First-principles data

crystal, space group, system, functional, remark, result
Al2BaTe4, #125, -, evGW0@r2SCAN, -, calculated smallest direct gap 2.788 eV
ZnPtMg, #216, -, r2SCAN, -, lattice constant a 6.046 Å; density 8.558 g/cm³; mean distance to the nearest neighbour 2.618 Å; mean distance from Zn to its 4 nearest neighbours 2.618 Å
Ni6Pt3FeMn2, #123, "Ge substitutional on Ni (next to 4 Mn, 4 Ni and 4 Pt), sublattice concentration 1/24", SOGGA, -, density of states within about 0.4 eV of the Fermi level 0.860 states/eV per atom; spin polarisation near the Fermi level -9.13 %; largest spin moment on one atom 3.401 μB
HfZrAu2, P4mm, "neutral Au vacancy (next to 8 Au, 4 Hf and 2 Zr), 32-atom cell", r2SCAN, -, mean outward shift of the defect site's first shell of neighbours -0.030 Å; largest shift of a host atom 0.048 Å
cobalt(III) chloride, -, "neutral Cl vacancy in a sheet, supercell size: 32 atoms", HSE06, doubtful: the cell may not be fully relaxed, calculated widest gap near the Fermi level 1.591 eV; calculated gap between filled and empty levels 1.591 eV
ordered Zr0.75Ti0.25N, #139, "(100) surface plane, 9.0 Å thick film", HSE06, doubtful: it includes the strain energy of another functional's geometry, surface energy 1.48 J/m2
Co2CuAs2O8, #2, "P substitutional on As, sublattice concentration 1/8", HSEsol, doubtful, calculated widest gap near the Fermi level 2.622 eV
Co3Pd, Pm-3m, "(111) surface, 8.3 Å film", PBEsol, -, work function 5.15 eV